DFT (PBEsol) gives NpAlGa in P6/mmm (2 + 2 superlattice) a formation energy of -0.04 eV/atom.

MACE-MPA-0 (machine-learned potential) predicts that MgAsP in I2_12_12_1 (superlattice with 1/1 periodicity) has a formation energy of -0.25 eV/atom.